compound; symmetry; theory; result; expt.
Ca₂InGaSe₅; Cmc2₁, No. 36; r²SCAN+rVV10; "Se 4p orbital occupancy per atom 4.9; occupied Se 4p band centre relative to the VBM -1.97 eV"; -
NaLi2UCl6; R3; r²SCAN+U; "U 6d orbital occupancy per atom 1.6; U 5f orbital occupancy per atom 3.2; occupied U 5f band centre relative to the VBM -0.07 eV; Cl 3p orbital occupancy per atom 5.6; occupied Cl 3p band centre relative to the VBM -4.07 eV"; -
Li₂BaBe₄O₆; P4/ncc, No. 130; r²SCAN with spin–orbit coupling; r²SCAN bandgap including SOC 5.84 eV; band gap = 3.8 eV (undoped)
ordered Ta₅Te₀.₅Se₁.₅; P4mm, No. 99; r²SCAN+rVV10; "Ta 5d partial density of states at the Fermi level per eV per Ta atom 0.72; Te 5s partial density of states at the Fermi level per eV per Te atom 0.015; Te 5p partial density of states at the Fermi level per eV per Te atom 0.21; Se 4p partial density of states at the Fermi level per eV per Se atom 0.15"; -
PdGeAs4; P21/c; DFT (r2SCAN); "shortest As–As bond length 2.39 Å; first-neighbor distance r(Pd–As) 2.51 Å; first-neighbor distance r(Ge–As) 2.61 Å"; -
ZrTi₂AuN; P4/mmm, No. 123; DFT (r2SCAN); crystallographic density Dx 8.68 g/cc; -
AgTcO₄F; P1̄, No. 2; r²SCAN+rVV10; "first-neighbor distance r(Tc–O) 1.69 Å; first-neighbor distance r(Ag–F) 2.09 Å"; -
Pd₆AuAl; P4/mmm, No. 123; DFT (r2SCAN); density of states at the Fermi energy including spin-orbit interaction 0.86 per eV per atom; -